r2SCAN+rVV10 gives a surface Al atom (bonded to 2 F and 3 O, and to C of the adsorbate; 0.8 Å below the adsorbate-free surface's top heavy atom) beside reacted CH2 (turned into CH2F (with F from the slab, on Al)) on fluorinated α-Al2O3(0001) surface with 15.3 bridging F atoms per nm² (adsorbed at a surface density of 0.73 × 10¹⁴ per cm²) (remark: other products may be lower) a smallest bond length d(Al–F) of 1.76 Å, a largest bond length d(Al–F) of 1.79 Å, a smallest bond length d(Al–O) of 1.93 Å, a largest bond length d(Al–O) of 1.99 Å and an aluminum–carbon bond distance to the adsorbate of 2.07 Å.